Simulation summary

Within DFT (r2SCAN), In on Hf's site next to a vacancy of O in monoclinic HfO2 (P21/c) (charge -3, on the O site with 3 Hf at 2.04 to 2.14 Å, atom: O with 2 Hf at 2.02 to 2.08 Å and 1 In at 2.14 Å, 2.1 Å from the defect) (remark: the vacancy's electrons may be shared out unevenly) is found to have a ground-state q_Bader(O) of -1.28 e and a Δq_Bader(O) relative to the pristine bulk of 0.01 e.
A boron–copper defect pair (B(Si)–Cuᵢ) in quartz (silica) (P3₂21) (in the q = 0 charge state) was studied in DFT (r2SCAN), where its q_Bader(O) averaged over 2 atoms 1.2 Å from the defect center equals -1.58 e, its q_Bader(O) for one atom 2.3 Å from the defect center equals -1.62 e, its q_Bader(O) for one atom 2.5 Å from the defect center equals -1.62 e, its q_Bader(Si) for one atom 2.7 Å from the defect center equals 3.25 e, its q_Bader(Si) for one atom 2.8 Å from the defect center equals 3.25 e and its q_Bader(O) for one atom 3.1 Å from the defect center equals -1.64 e.